First-principles data

r2SCAN+rVV10 gives Pt (100) [Fm-3m] on a VB (010) [Cmcm] substrate a work of interfacial separation of 5.74 J/m2, a shortest interatomic distance across the interface of 2.30 angstrom and a ΔΦ (Pt relative to VB) of 1.79 eV.

r2SCAN+rVV10 gives Im-3m Na(110) on C2/m NbAs2(20-1), fit 2 a work of interfacial separation of 1.46 J/m2, a shortest interatomic distance across the interface of 2.82 angstrom and a ΔΦ (Na relative to NbAs2) of -2.17 eV.

r2SCAN+rVV10 gives PtSn2 (111) [Fm-3m] on a GaAs (110) [F-43m] substrate, fit 3 a shortest interatomic distance across the interface of 2.58 angstrom and an interface dipole barrier of -0.428 eV.

r2SCAN+rVV10 gives P63/mmc C(0001) on C2/c Y2SiO5(20-1) a shortest interatomic distance across the interface of 2.68 angstrom and an interface dipole barrier of -0.499 eV.

r2SCAN+rVV10 gives Er (10-10) [P63/mmc] on a CoGe (001) [C2/m] substrate a work of interfacial separation of 4.06 J/m2, a shortest interatomic distance across the interface of 2.51 angstrom and a ΔΦ (Er relative to CoGe) of -0.477 eV.

r2SCAN+rVV10 predicts that Co(0001) on Ta2O5(111) (B-type pentoxide structure) has an equilibrium interfacial distance d_0 of 1.64 angstrom.

r2SCAN+rVV10 with HSE06 band edges predicts that Ir(111) on ZrO2-ended BaZrO3(001) (cubic perovskite structure) has a barrier height Φ_Bn of 2.29 eV.

r2SCAN+rVV10 gives ZrSiSe (001) [P4/nmm] on a Bi4Ge3O12 (100) [I-43d] substrate a shortest interatomic distance across the interface of 2.00 angstrom and an interface dipole barrier of 0.334 eV.

r2SCAN+rVV10 gives Pd (110) [Fm-3m] on a Si3N4 (10-10) [P31c] substrate a shortest interatomic distance across the interface of 2.04 angstrom and an interface dipole barrier of -1.55 eV.

r2SCAN+rVV10 with HSE06 band edges predicts that single-layer HfS2 supported on Al (110) (remark: this method failed a lab check: a barrier's change between two contacts, against spectra) has a barrier height Φ_Bn of 0.272 eV and a barrier height Φ_Bp of 1.78 eV.

r²SCAN gives an Os/GaSb (100) Schottky junction an interfacial energy per unit area (γ_int) of 1.70 J/m2.

a dielectric-dependent hybrid + SOC gives the β-(Al0.125Ga0.875)2O3/β-Al0.75In0.5Ga0.75O3 interface on β-Ga2O3(−201) (remark: this method failed a lab check: barrier for holes) a valence band discontinuity ΔE_v (positive if higher in β-(Al0.125Ga0.875)2O3) of -0.322 eV.

r2SCAN+rVV10 gives Pt6Si5 (001) [P21/m] on a W2C (101) [Pbcn] substrate a work of interfacial separation of 4.60 J/m2, a shortest interatomic distance across the interface of 2.14 angstrom and a ΔΦ (Pt6Si5 relative to W2C) of 0.904 eV.

HSE06 with r2SCAN's spin-orbit shift gives 1L-PtSeTe/1L-Mo0.5W0.5Se2 a theoretical E_g(Mo0.5W0.5Se2) of 1.76 eV and a theoretical E_g(PtSeTe) of 1.13 eV.

r2SCAN+rVV10 gives V2C (111) [Pbcn] on a HoAuSn (100) [F-43m] substrate a shortest interatomic distance across the interface of 2.13 angstrom and an interface dipole barrier of -0.123 eV.

r2SCAN+rVV10 gives Ag (110) [Fm-3m] on an AlAsO4 (10-12) [P3121] substrate, fit 4 a shortest interatomic distance across the interface of 2.18 angstrom.